Calculated properties

| compound | space group | case | method | elastic strain energy [meV/atom] | shear stress [GPa] |
|---|---|---|---|---|---|
| Mg3ZnO4 | Pm-3m, cubic | +2.4% shear strain between [001] and [110] | PBE+D3(BJ) | 2.100 | 3.072 |